We ran MACE-MPA-0+D3(BJ) (machine-learned potential) on AlAsGeSe (No. 156) (lattice parameters set to AlAsSiSe values) (remark: without LO-TO splitting) and found that its ω_max(Γ) is 390 cm⁻¹.